DFT results

At the r2SCAN meta-GGA level, Li3SiB2C2 in P3m1 shows an incompressibility of 123 GPa.

At the r2SCAN meta-GGA level, TiAlCsO4 in Imm2 shows a crystal density of 3.50 g/cm3, a formation energy with respect to competing phases of 13 meV atom⁻¹ and a cohesive energy of the solid of 5.96 eV atom⁻¹.

At the r2SCAN meta-GGA level, AlIr3Lu2 in P63/mmc (without spin polarization) shows a ΔE_f of -1.0 eV atom⁻¹.

At the PBEsol+DMFT at 600 K level, Ca2CoVO5 in Ima2 (double counting: following, kelvin: 600) shows a magnetic-ion share of the DOS at whichever edge of that gap has the smaller share of 82 %.

According to r2SCAN+U, LaCeTeF4 in R3m has an incompressibility of 92 GPa.

According to r2SCAN meta-GGA, CuAgO2 in C2/m has a magnetization M of 0.0 μ_B/atom.

According to HSE06 hybrid DFT, InBiRa2O5 in Cc has a theoretical minimum direct energy gap of 1.60 eV.

According to r2SCAN meta-GGA, Ni3Fe3Se5S3 in Pm has a crystal density of 5.69 g/cm3, a formation energy with respect to competing phases of 60 meV atom⁻¹, a cohesive energy of the solid of 3.91 eV atom⁻¹ and a density of states at the Fermi level of 0.35 per eV per atom.

At the r2SCAN meta-GGA level, Ni2VTiSb2 in I-42d shows a ΔE_f of -0.4 eV atom⁻¹.

At the HSE06 hybrid DFT level, ScAlN2 in P3m1 shows a theoretical minimum direct energy gap of 4.58 eV.

According to DFT (PBE), Ga4Ni4Eu3 in I-43m has a site magnetic moment (max.) of 6.70 Bohr magnetons, a magnetization of 1.15 T, an abs((N_↑ − N_↓)/(N_↑ + N_↓)) at E_F of 32 % and a magnetic energy difference ΔE = E_other − E_FM (lowest-energy other order) of 2 meV per magnetic atom.

According to HSE06 hybrid DFT, Zn4CsP3 in P4/mmm has a theoretical energy gap of 0.9 eV.

At the PBEsol+DMFT at 600 K, paramagnetic level, CoSbOF5 in P2/c (double counting: following, kelvin: 600) shows a DMFT band gap in the paramagnetic phase of 2.5 eV, a largest long-time local moment (z component, paramagnetic DMFT) of 2.9 Bohr magnetons and a largest single-axis instantaneous local moment from dynamical mean-field theory of 2.94 Bohr magnetons.

According to HSE06 hybrid DFT, Ca2La2O2S3 in R-3m has a theoretical energy gap of 3.8 eV.

At the r2SCAN meta-GGA level, IrMgPb2O6 in C2/m shows a crystal density of 9.68 g/cm3, a formation energy with respect to competing phases of 45 meV atom⁻¹, a cohesive energy of the solid of 4.59 eV atom⁻¹ and a density of states at the Fermi level of 0.06 per eV per atom.

According to isotropic Eliashberg theory in PBEsol, NiAs-type TiSb in P63/mmc has a superconducting T_c within the isotropic approximation to Eliashberg theory of 0.0 K.